DFT results

formula & space group & method & In₄P₂AsSb–In₄P₂AsBi mixing energy (Cm endmembers as reference) [meV atom⁻¹] \\
\hline
In₁₂P₆As₃Bi₂Sb & No. 1 & PBEsol & 0.319 \\